Task: estimate the DFT-PBE result for a neutral vacancy on the Ir sublattice (V$_\text{Ir}$) in RuIr (P-6m2, no. 187) (supercell of 36 atoms, under ruthenium-rich conditions) (remark: doubtful: it includes the strain energy of another functional's geometry).
Answer: energy of formation 1.50 eV

Task: estimate the AM05 result for Ga$_3$Al$_3$As$_5$P (Cm, no. 8) (remark: doubtful: it includes the strain energy of another functional's geometry).
Answer: excess enthalpy over a mechanical mixture of P1 GaAlAs$_2$ and P1 GaAlP$_2$ 5.945 meV atom⁻¹